Simulation summary

| Crystal | Space group | Case | Theory | Remark | Result | lab value |
|---|---|---|---|---|---|---|
| BaSi | Cmcm | (001) facet, 10.2 Å thick film | DFT (LDA) | - | work function Φ 2.25 eV | - |
| TiSi | Cmmm | (010) facet, 10.3 Å thick film | DFT-PBEsol | - | work function Φ 3.73 eV | - |
| α-PtO2 | P-3m1 | sheet, 2 layers | rev-vdW-DF2 | - | CBM depth below vacuum 5.76 eV | - |
| rhombohedral BiFeO<sub>3</sub> | - | neutral Fe monovacancy, cell size N<sub>atoms</sub> = 40 | DFT-PBEsol | - | net μ<sub>spin</sub> per cell 2 μB; maximum local spin moment 3.409 μB | - |
| beta′-AgCd | - | (110) facet, 9.4 Å thick film | DFT-PBEsol | doubtful | electronic density of states near the Fermi level (within about 0.2 eV) 0.318 states/eV per atom | - |
| Ti<sub>3</sub>Nb<sub>2</sub>N<sub>5</sub> | I4/mmm | (110) facet, 6.4 Å thick film | DFT-PBEsol | - | work function Φ 3.10 eV | - |
| HfZr2S6 | P-3m1 | - | r²SCAN+rVV10 | doubtful: it includes the strain energy of another functional's geometry | formation energy per atom -1.58 eV per atom | - |
| orthorhombic Mo₃ReS₈ | Pmm2 | I-on-S substitution (I_S) (site 1 of 4), 1 in 16 | PBE+D3(BJ) | - | substitution energy 1.49 eV | - |
| fcc Co | - | (110) facet, 6.2 Å thick film | DFT (LDA) | - | work function Φ 4.84 eV | Co (fcc, Fm-3m): work function = 5 eV |
| beta-Li<sub>3</sub>PO<sub>4</sub> | Pmn2<sub>1</sub> | Si replacing P, 1 of 4 replaced | DFT-r2SCAN | doubtful: it includes the strain energy of another functional's geometry | substitution energy 2.22 eV | - |
| NbSSe | P-6m2 | Bi replacing Nb (next to 6 S), 1 of 8 replaced | PBE+D3(BJ) | - | a 3.436 Å; c-axis lattice parameter 12.17 Å; average bond length at the dopant site (6 nearest neighbors) 2.708 Å; lattice volume change on a per-atom basis 4.324 % | - |
| YScAl<sub>2</sub>O<sub>6</sub> | R3 | - | rSCAN | doubtful: it includes the strain energy of another functional's geometry | formation energy per atom -3.52 eV per atom | - |
| CoPdNi | P3m1 | (11-20) surface, 3.9 Å film | DFT-PBE | - | surface formation energy 1.83 J/m^2 | - |
| zinc blende AlP | - | - | DFT-PBE | - | static dielectric constant ε<sub>0</sub> 10.4 | static permittivity = 9.8 (zincblende, 298 K) |
| HfCu | Pm-3m | (110) facet, 4.5 Å thick film | DFT-PBEsol | - | electronic density of states near the Fermi level (within about 0.2 eV) 1.484 states/eV per atom | - |
| SrNiO<sub>2</sub> | Cmcm | - | r²SCAN+rVV10 | - | electronic density of states near the Fermi level (within about 0.4 eV) 0.250 states/eV per atom; maximum local spin moment 0.000 μB | - |